- Zn2Cd2TeSe2S (P2, No. 3): rSCAN (remark: doubtful: it includes the strain energy of another functional's geometry) mixing energy relative to Zn4TeSe2S and Cd4TeSe2S in the P-42m structure 14.29 meV/atom